| Formula | Symmetry | System | Functional | Calculated gap at face [eV] |
|---|---|---|---|---|
| SrAg<sub>2</sub>SiSe<sub>4</sub> (010) surface | I222, no. 23 | terminated by 2 Se, with SrAg<sub>2</sub>Si beneath | r2SCAN+rVV10 | 0.50 |
| HgGa<sub>2</sub>Se<sub>2</sub> (0001) surface | R-3m, no. 166 | terminated by half a plane of Hg, with Se beneath | r2SCAN+rVV10 | 1.45 |
| MgZnSeS | R3m | (11-20) surface, ending in MgZnSeS over MgZnSeS | r²SCAN | 2.53 |
| La3RhO6 | R-3 | (14-50) surface, ending in LaO2 over LaRhO2 | r²SCAN | 0.24 |
| Ag<sub>2</sub>MgGeS<sub>4</sub> (010) surface | Pmn2<sub>1</sub>, no. 31 | Ag<sub>2</sub>S<sub>2</sub>-terminated, with GeS beneath | r²SCAN | 1.53 |
| Ba<sub>3</sub>W<sub>2</sub>O<sub>9</sub> (01-12) surface | R-3c, no. 167 | O-terminated, with BaO beneath | r²SCAN | 3.93 |
| CoC<sub>4</sub>N<sub>2</sub>H<sub>4</sub>Cl<sub>2</sub> (010) surface | Cmmm, no. 65 | terminated by 2 H, with Cl beneath | r2SCAN+rVV10 | 1.53 |
| YCuOTe (001) surface | P4/nmm, no. 129 | terminated by half a plane of Cu, with Te beneath | r²SCAN | 0.46 |
| AgZnScF6 | P-31c | (10-10) surface, ending in Zn (out of ZnSc) over half a plane of F, half a plane of F, Sc (out of ZnSc) and Ag2F4 | r²SCAN | 2.79 |
| Ba<sub>2</sub>Ca<sub>2</sub>BiSbS (110) surface | I4mm, no. 107 | terminated by half a plane of Ca, with Ba<sub>2</sub>BiSbS beneath | r2SCAN+rVV10 | 0.80 |
| KLiZnP<sub>2</sub>O<sub>7</sub> (110) surface | Pmc2<sub>1</sub>, no. 26 | terminated by half a plane of K, with 2 O beneath | r²SCAN | 4.44 |
| ZnPt(CN)4 | P42/mcm | (111) surface, ending in half a plane of Pt over ZnCN | r²SCAN | 0.15 |